Computed values

Ti5Si4(101) slab in P4_12_12
functional: r²SCAN
surface energy σ: 2.09 J/m²